Simulation summary

## VPtMgO4 (space group Imma)
r²SCAN results
maximum local spin moment: 2.020 μB

## FeAg4SbO6 (space group C2/c)
PBE+U results
maximum local spin moment: 4.270 μB

## FeLaCa2O6 (space group R-3), -1.2% biaxial strain in the (0001) plane
GGA-PBE results
maximum local spin moment: 2.325 μB
E_strained − E_unstrained: 3.387 meV atom⁻¹
mean in-plane stress σ_∥ (positive = tensile): -3.368 GPa

## InMn2NaTe4 (space group I-42m), +1.5% uniaxial strain along [110]
r²SCAN results
maximum local spin moment: 4.331 μB

## NiTl4F7 (space group F-43m)
r²SCAN results
maximum local spin moment: 1.460 μB

## Al3VO6 (space group R3)
GGA-PBEsol results
maximum local spin moment: 1.825 μB

## VAsBr (space group Cmmm)
HSE03 results
maximum local spin moment: 2.170 μB

## MnCd2S3 (space group I-4m2)
GGA-PBE results
maximum local spin moment: 4.464 μB